{"formula": "covellite CuS", "sg": "P63/mmc", "xc": "PBE+D3", "electronic density of states near the Fermi level (within about 0.4 eV) [states/eV per atom]": 0.319}
{"formula": "VSnS4 (vanadium tin sulfide)", "sg": "#12", "case": "2D form, 1L", "xc": "HSE06", "maximum spin magnetic moment on a single atom [μ_B]": 1.160}
{"formula": "Si2N2O", "sg": "#36", "xc": "r2SCAN", "calculated lowest direct bandgap [eV]": 5.632}
{"formula": "SnGeSi4O12", "sg": "#5", "xc": "SevenNet-l3i5 (machine-learned potential)", "Voigt–Reuss–Hill shear modulus [GPa]": 28.33, "Young's modulus E in the Hill approximation [GPa]": 66.17, "highest phonon frequency at q = 0 for the cell used in the calculation [cm^-1]": 1081, "formation energy referenced to the C2 phases of GeSi2O6 and SnSi2O6 [meV per atom]": 4.398, "Poisson's ratio from the Hill-averaged bulk and shear moduli": 0.168, "polycrystalline P-wave velocity [km s⁻¹]": 4.693}
{"formula": "AlBN2", "sg": "#8", "case": "carbon-for-nitrogen substitution (C_N) (site 5 of 6), on 1 of 18 sublattice sites", "xc": "rev-vdW-DF2", "substitution energy E_sub [eV]": 3.9}
{"formula": "Ni2MnGa", "sg": "I4/mmm", "case": "(100) surface, 7.6 Å film", "xc": "PBE", "work function φ [eV]": 4.4}
{"formula": "WMoO6", "sg": "Pmn21", "case": "sheet, 1 layer", "xc": "r2SCAN+rVV10", "remark": "doubtful: it includes the strain energy of another functional's geometry", "formation enthalpy [eV per atom]": -2.1}
{"formula": "AlB5N6", "sg": "R3", "case": "neutral N vacancy (site 1 of 4), 48-atom cell, from the pure elements", "xc": "PBE", "remark": "doubtful: it includes the strain energy of another functional's geometry", "ΔEf [eV]": 7.4}
{"formula": "PtSeTe(11-20) slab", "sg": "#156", "case": "5.9-Å-thick slab", "xc": "PBEsol", "surface energy per unit area [J/m²]": 0.9}
{"formula": "ordered InP0.5Sb0.5", "case": "(11-20)-oriented film, film thickness ~8 Å, plane indexed on the ordered lattice, As replacing the outermost P atoms", "xc": "PBE", "remark": "doubtful", "electronic density of states near the Fermi level (within about 0.2 eV) [states/eV per atom]": 0.448}
{"formula": "schafarzikite-type ZnSb2O4", "case": "lead-for-antimony substitution (Pb_Sb), on 1 of 8 sublattice sites", "xc": "RPBE", "remark": "doubtful: the cell isn't fully relaxed", "calculated widest band gap in the vicinity of the Fermi level [eV]": 2.235, "calculated gap between the highest occupied and lowest unoccupied levels [eV]": 0.000}
{"formula": "ordered W0.5Mo0.5(1 0 0) slab", "sg": "#65", "case": "9.4-Å-thick slab", "xc": "PBE", "electronic density of states near the Fermi level (within about 0.2 eV) [states/eV per atom]": 0.982}
{"formula": "YSc3In2P5N", "sg": "C2/m", "xc": "PBEsol", "formation enthalpy [eV per atom]": -0.9}
{"formula": "SbAsNb2O8", "sg": "Pm", "xc": "MACE-MPA-0+D3(BJ) (machine-learned potential)", "formation enthalpy [eV per atom]": -2.1}
{"formula": "ordered Sn0.25Si0.25Ge0.5(10-10) slab", "sg": "#186", "case": "H-capped slab of thickness 10.7 Å", "xc": "PBEsol", "IP [eV]": 4.4}
{"formula": "Si8GeCSn6", "sg": "Amm2", "xc": "PBEsol", "remark": "doubtful: it includes the strain energy of another functional's geometry", "formation enthalpy [eV per atom]": 0.3}
{"formula": "TaWC (tantalum tungsten carbide)", "sg": "#156", "case": "(11-20) face, 4.6-Å-thick slab", "xc": "PBEsol", "work function φ [eV]": 3.9}
{"formula": "PtS2", "sg": "P-3m1", "case": "sheet, 2 layers", "xc": "PBEsol", "IP [eV]": 5.4}
{"formula": "ordered InSe0.5S0.5", "sg": "#156", "xc": "PBE+D3(BJ)", "length of lattice vector a [Å]": 3.958, "c [Å]": 16.33, "calculated density [g cm⁻³]": 5.106, "mean distance to the closest neighbouring atom [Å]": 2.598, "mean interlayer d-spacing [Å]": 8.164}
{"formula": "ordered Ti0.5Zr0.5C(1 1 0) slab", "sg": "#123", "case": "11.4-Å-thick slab", "xc": "r2SCAN+D3(BJ)-ATM", "surface energy per unit area [J/m²]": 1.8}
{"formula": "Mg2ZnCl6 (magnesium zinc chloride)", "case": "2D form", "xc": "LDA", "calculated widest band gap in the vicinity of the Fermi level [eV]": 4.887, "calculated gap between the highest occupied and lowest unoccupied levels [eV]": 4.887}
{"formula": "InGaSeTe", "sg": "#160", "case": "2D form, number of layers: 2", "xc": "r2SCAN+D3(BJ)", "remark": "doubtful", "E_vac − E_CBM [eV]": 4.4}
{"formula": "ordered Ge1.5Si1.5N4", "sg": "#6", "case": "gallium-for-silicon substitution (Ga_Si) (site 2 of 3), on 1 of 6 sublattice sites", "xc": "PBE", "remark": "doubtful", "total magnetization of the cell [μ_B]": 0.000, "maximum spin magnetic moment on a single atom [μ_B]": 0.000}
{"formula": "YBr (yttrium bromide)", "sg": "#164", "case": "2D form, number of layers: 3", "xc": "r2SCAN+D3(BJ)", "electronic density of states near the Fermi level (within about 0.2 eV) [states/eV per atom]": 1.384}
{"formula": "Cu2O (copper oxide)", "sg": "#224", "case": "(1 1 1) face, 10.0-Å-thick slab", "xc": "HSE06", "E_vac − E_CBM [eV]": 3.9, "measured": "Cu2O (Pn-3m): electron affinity 3.1 eV (approximate value)"}
{"formula": "YScN2 (yttrium scandium nitride)", "sg": "#129", "xc": "r2SCAN", "remark": "doubtful", "electron effective mass [mₑ]": 0.23}
{"formula": "ordered Hf0.5Ti0.5S2", "sg": "#10", "xc": "PBE+D3(BJ)", "volume per atom [Å³/atom]": 20}
{"formula": "β-Si3N4(0001) slab", "sg": "#176", "case": "4.4-Å-thick slab", "xc": "r2SCAN", "IP [eV]": 6.0}
{"formula": "Sn2PbCdSeTe3", "sg": "#47", "xc": "r2SCAN", "electronic density of states near the Fermi level (within about 0.4 eV) [states/eV per atom]": 0.097}
{"formula": "delafossite CuGaO2", "sg": "R-3m", "case": "(11-20) surface, 8.9 Å film", "xc": "B3LYP+D3(BJ)", "E_vac − E_CBM [eV]": 3.2}
{"formula": "Si3C", "sg": "#156", "case": "neutral silicon antisite on the carbon site (Si_C) (site 1 of 3), 36-site supercell", "xc": "GFN1-xTB (tight binding)", "electronic density of states near the Fermi level (within about 0.4 eV) [states/eV per atom]": 0.126}
{"formula": "ordered WS1.5Se0.5", "sg": "#8", "case": "2D form, 1L", "xc": "PBEsol", "remark": "doubtful", "IP [eV]": 5.6}